compound & symmetry & system & theory & remark & result \\
\hline
rhombohedral Ca2MgSi3 & R-3m & - & hybrid DFT (HSE06) & - & compression modulus 59 GPa \\
rhombohedral Ga2MgO6Sn & R3 & - & AM05 & - & electron effective mass m* 0.25 m0 \\
tetragonal Ta3V & P4/mmm & - & vdW-DF3-opt2 & - & cell volume per atom 16.8 Å³/atom \\
cubic AsRhTe & P213 & on the lattice of RhAsSe & DFT (PBEsol) & without LO-TO splitting & top zone-centre optical mode 314 cm⁻¹ \\
hexagonal Ag4PdSr & P-6m2 & -2% biaxial strain in the (10-10) plane & hybrid DFT (HSE06) & - & theoretical VBM–CBM gap 0.00 eV \\
hexagonal CuLuSn & P63mc & - & DFT (PBEsol) & without LO-TO splitting & top zone-centre optical mode 196 cm⁻¹ \\
orthorhombic CdHgMg2S2Se2 & Pmm2 & +1.5% biaxial strain in the (010) plane & DFT (PBEsol) & without LO-TO splitting & top zone-centre optical mode 321 cm⁻¹ \\
tetragonal CoPtSi4 & P4/mmm & at 12 GPa & DFT (LDA) & - & cell volume per atom 13.1 Å³/atom \\